Simulation summary

* cubic elemental tantalum in Im-3m, kink in the step along [1-11] on the (110) surface, non-reconstructed (15 10 -3) vicinal model, 10.4 Å between kinks, 9.1 Å terraces, Ta site with CN = 9 for r$_{cut}$ = 3.41 Å: PBEsol outward displacement from the bulk site (normal to the vicinal surface) -0.21 Å, mean change in its bond lengths from the bulk -2.5 %, centre of its occupied d states (relative to the Fermi level) -1.60 eV